Calculated properties

r2SCAN+SOC gives CsIn4Cl5 in C2/m a valence spin splitting of 0.00 meV, a valence spin splitting coefficient α of 0.00 eV Å, a conduction spin splitting of 0.00 meV and a conduction spin splitting coefficient α of 0.00 eV Å.
r2SCAN+rVV10 gives Cu2MnSnTeSe3 in Cm a bulk modulus of 60 GPa.